Formula & Case & Functional & Remark & Shortest bond length Ru-Ru [Å] & Longest bond length Ru-Ru [Å] & Bond length Ru-Sn (to the adsorbate) [Å] \\
\hline
Ru(0001) with one hcp-bound O atom per four top-layer Ru atoms (2×2 periodicity) & surface Ru atom (bonded to 9 Ru, and to Sn of the adsorbate; 1.2 Å below the adsorbate-free surface's top heavy atom) beside intact adsorbed Sn(NMe2)4, surface concentration Γ = 0.99 nm⁻² & r²SCAN+rVV10 & at best metastable, as a reacted form is lower; a bond of the surface opens & 2.56 & 2.76 & 2.83 \\